First-principles data

Calculations on a substitutional P impurity at the Si site (PSi) (next to 1 Si and 3 Te) in Si2Te2I (P-1) (site fraction 1/12) with LDA (remark: doubtful: the moment doesn't fit the electron count, so bands are partly filled on this k-mesh) yield a M_tot per cell of 0.808 Bohr magnetons and a maximum site-projected spin moment of 0.154 Bohr magnetons.